Within SOGGA, a tetragonal Au₂BaBiSb(100) slab (space group P4/nmm) (9.9 Å thick film) (remark: doubtful: it includes the strain energy of another functional's geometry) is found to have a surface energy of 0.64 J/m^2. Within DFT-HSE06, a tetragonal Ir₈Pt(101) slab (space group I4/mmm) (13.9 Å thick film) is found to have a mean density of states in a window of roughly ±0.2 eV centred on E_F of 0.804 states/eV per atom. orthorhombic N₆NbTi₃Zr₂ (space group Pmm2) was studied in HISS, where its mean density of states in a window of roughly ±0.4 eV centred on E_F equals 0.330 states/eV per atom. Within DFT-HSE06, monoclinic Cu₄GeSe₆Si (space group Cm) is found to have an average bond length from Si to its 4 closest atoms of 2.304 angstrom and an average bond length from Ge to its 4 closest atoms of 2.397 angstrom. Within DFT-PBEsol, a neutral cobalt antisite on the copper site (next to 10 Co and 2 Cu) in orthorhombic Co₅Cu₂Ni (space group Pmm2) (pure-element reservoirs, 32-atom supercell) is found to have an energy of formation of -0.44 eV. A neutral vacant rubidium site in rhombohedral Cl₆HgMnRb₂ (space group R3̄) (30 atoms/cell) was studied in DFT-r2SCAN (remark: not the ground state), where its total spin magnetic moment of the cell equals 14 Bohr magnetons and its maximum local spin moment equals 4.389 Bohr magnetons. A neutral Zr vacancy in ZrV4W (space group F-43m) (24-atom cell, from the pure elements) was studied in optB86b-vdW (remark: doubtful: it includes the strain energy of another functional's geometry), where its energy of formation equals 5.41 eV. Nb substituting for Ag in hcp Ag (space group P63/mmc) (1 in 36) was studied in DFT-PBEsol, where its substitution energy equals 1.68 eV. trigonal In₃Ir₂ (space group P3̄m1) was studied in DFT-PBEsol, where its mean density of states in a window of roughly ±0.2 eV centred on E_F equals 0.600 states/eV per atom, its VRH shear modulus G equals 53.82 GPa, its E_VRH equals 144.3 GPa, its elastic modulus C11 equals 218.0 GPa, its elastic modulus C12 equals 121.5 GPa and its elastic modulus C13 equals 100.7 GPa. Within DFT-r2SCAN, germanium incorporated on the aluminum sublattice (11-fold site) in delta-Al₃Pd₂ (1 out of 27) is found to have a mean density of states in a window of roughly ±0.4 eV centred on E_F of 0.224 states/eV per atom. an orthorhombic CdPb₄S₅(100) slab (space group Immm) (8.2 Å thick film) was studied in vdW-DF3-opt1, where its valence band maximum below the vacuum level equals 4.94 eV. cubic H₆KLiNaRh (space group F4̄3m) was studied in DFT-PBEsol, where its atomic volume equals 10.5 Å^3/atom. a trigonal AlC₂Ta₂Zr₃(112̄0) slab (space group P3m1) (4.7 Å thick film) was studied in DFT-HSE06 (remark: doubtful: it includes the strain energy of another functional's geometry), where its surface energy equals 2.43 J/m^2. A neutral Mg vacancy (next to 5 Al, 5 Mg and 2 Sr) in SrMg7Al5 (space group Cm) (26-atom cell) was studied in DFT-r2SCAN, where its mean density of states in a window of roughly ±0.4 eV centred on E_F equals 0.386 states/eV per atom. The (100) surface of Sr2AlO4 (space group I4/mmm) (9.4 Å film) was studied in SG4, where its work function equals 4.69 eV. Within HISS, manganese incorporated on the cobalt sublattice (site 3 of 5) in monoclinic Co₅Ni₄Ru (space group Pm) (doped with 10% manganese) is found to have a mean density of states in a window of roughly ±0.4 eV centred on E_F of 0.256 states/eV per atom, a spin polarization around the Fermi energy of -24.45 %, a total spin magnetic moment of the cell of 31.86 Bohr magnetons and a maximum local spin moment of 3.987 Bohr magnetons. a tetragonal ordered Ca₃Ga₀.₅Al₀.₅(100) slab (space group I4/mmm) (13.1 Å thick film) was studied in DFT-PBEsol, where its work function equals 3.00 eV. Within DFT-r2SCAN, silicon incorporated on the palladium sublattice (site 1 of 2) in TiAl3-type Pd₃Ta (1 out of 27) is found to have a mean density of states in a window of roughly ±0.4 eV centred on E_F of 0.381 states/eV per atom. Mg substituting for Al (site 2 of 4) in GaAlP2 (space group C2) (1 in 8) was studied in DFT (LDA) (remark: doubtful), where its total spin magnetic moment of the cell equals 0.103 Bohr magnetons and its maximum local spin moment equals 0.035 Bohr magnetons. Within DFT-r2SCAN, a tetragonal ordered Ta₀.₈Nb₀.₂(001) slab (space group I4/m) (11.5 Å thick film) is found to have a mean density of states in a window of roughly ±0.2 eV centred on E_F of 0.984 states/eV per atom. Within DFT-r2SCAN, orthorhombic Pb₈S₃Se₃Sn₂Te₄ (space group Amm2) is found to have an atomic volume of 30.8 Å^3/atom. Within DFT-PBEsol, rhombohedral AsAu₃H₃La₃P₂ (space group R3) is found to have an atomic volume of 17.4 Å^3/atom. a tetragonal Ba₂Rh(101) slab (space group P4₂/mnm) (7.7 Å thick film) was studied in DFT-HSE06, where its calculated band gap equals 0.00 eV. Calcium incorporated on the magnesium sublattice in cubic MgRh₂ (space group Fd3̄m) (1 out of 8) was studied in DFT-r2SCAN, where its mean density of states in a window of roughly ±0.4 eV centred on E_F equals 0.889 states/eV per atom.